Computed values

Be4AlAsSe4 (Cmc21) | r2SCAN with the gap of HSE06, with independent particles | highest principal refractive index at 450 nm: 2.70